DFT results

With r2SCAN ΔSCF on r2SCAN+rVV10 geometries, we obtain for a surface Ru atom (bonded to 6 Al and 4 Ru, and to P of the adsorbate; level with the adsorbate-free surface's top heavy atom; one of 2 alike) beside reacted PCl3 (split into P (on Al and Ru) and 3 × Cl (on Al and Ru)) on bare RuAl(110) (coverage 1.00 per nm²) (remark: its lab check passed, but had no case like this; other products may be lower) a Ru 3d5/2 BE shift from the substrate signal of 0.36 eV, an initial-state Ru 3d5/2 chemical shift referenced to the substrate signal of 0.31 eV and a core-hole screening contribution to the Ru 3d5/2 BE shift relative to the substrate signal of 0.05 eV.